orthorhombic As₄K₂Mg₃Si [C222, #21] by r²SCAN+rVV10 → As-site Vzz 17.3 ×10²¹ V/m², asymmetry parameter of the electric field gradient at As 0.41, absolute value of the nuclear quadrupole coupling constant of arsenic 130 MHz, highest-frequency As NQR line 67.0 MHz
tetragonal CNi₂Rh₄Sc₂ [I4/mmm, #139] by r²SCAN → Sc-site Vzz -0.77 ×10²¹ V/m², asymmetry parameter of the electric field gradient at Sc 0.00, absolute value of the nuclear quadrupole coupling constant of scandium 4.09 MHz, highest-frequency Sc NQR line 0.876 MHz, Ni-site Vzz 2.53 ×10²¹ V/m², asymmetry parameter of the electric field gradient at Ni 0.00